In4Ga4P7As [Cm], substitutional Mg impurity at the In site (Mg_In) (site 3 of 4), doped with 12.5% magnesium by HSE06 hybrid DFT => computed widest band gap in the vicinity of the Fermi level 1.379 eV, computed HOMO-LUMO gap 0.000 eV
Ti2TaMn [P4/mmm], (110) facet, 12.6 Å thick film by optB88-vdW => density of states N(E) averaged over approximately E_F ± 0.2 eV 0.979 states/eV per atom
IrPd3 [I4/mmm], (100) facet, 5.8 Å thick film by DFT (PBEsol) => density of states N(E) averaged over approximately E_F ± 0.2 eV 1.861 states/eV per atom
enargite-type Cu3SbS4, substitutional Nb impurity at the Sb site (Nb_Sb), on 1 of 4 sublattice sites by MACE-MPA-0 (machine-learned potential) => substitution energy -2.5 eV
TiVCSi [Pmm2], neutral antisite vanadium on the Ti sublattice (12-fold site), 32-atom supercell, elemental reference states by HSE06 hybrid DFT (remark: doubtful: it includes the strain energy of another functional's geometry) => energy of formation 0.3 eV
Pt2Ni5Ga2 [C2/m] by PET-OMat-S (machine-learned potential) (remark: without LO-TO splitting) => ω_max(Γ) 242 1/cm
VCr7 [I4/mmm], (100) facet, 10.0 Å thick film by DFT (PBEsol) => work function φ 4.9 eV
KInI3 [R3] by SCAN+rVV10 (remark: doubtful: it includes the strain energy of another functional's geometry) => enthalpy of formation -1.2 eV per atom
rocksaline MgMoN2, substitutional Ge impurity at the Mo site (Ge_Mo), doped with 25% germanium by DD-r2SCANH => computed widest band gap in the vicinity of the Fermi level 1.274 eV, computed HOMO-LUMO gap 1.274 eV
In2Al3N5 [C2], neutral N monovacancy (V_N) (next to 3 Al and 1 In), 30-atom supercell, elemental reference states by HSE06 hybrid DFT (remark: doubtful: it includes the strain energy of another functional's geometry) => energy of formation 4.6 eV
V2Se3SN6Cl4 [P1] by r2SCAN+D3(BJ) => volume per atom 19 Å³/atom
Ni7Ge [Fm-3m], substitutional Si impurity at the Ge site (Si_Ge), on 1 of 4 sublattice sites by DFT (PBEsol) => density of states N(E) averaged over approximately E_F ± 0.4 eV 1.297 states/eV per atom, spin polarisation of the electronic states near the Fermi level -34.94 %, largest on-site spin moment 0.511 μ_B